First-principles data

Formula  Symmetry  Case  Functional  Result
Ru2FeNiAl4  P4mm  -  mTASK  DOS within ~0.2 eV of EF 0.416 states/eV per atom; spin polarization near the Fermi level -24.04 %; largest atomic spin magnetic moment 2.537 μ_B
MnFe₃PdPt₅  Pmm2, No. 25  using the MnFe₃PdNi₅ cell parameters  BEEF-vdW  DOS within ~0.2 eV of EF 1.000 states/eV per atom; spin polarization near the Fermi level 13.28 %; largest atomic spin magnetic moment 2.716 μ_B
MnRhCoAl  F4̄3m, No. 216  -  r²SCAN  DOS within ~0.2 eV of EF 0.494 states/eV per atom; avg. Fermi velocity vF 2.459 10⁵ m/s; spin polarization near the Fermi level 21.86 %; GH 103.6 GPa; VRH-averaged elastic modulus E 258.8 GPa; C11 266.7 GPa
Y₄PtGa₃  Imm2, No. 44  -  HSE  DOS within ~0.2 eV of EF 0.471 states/eV per atom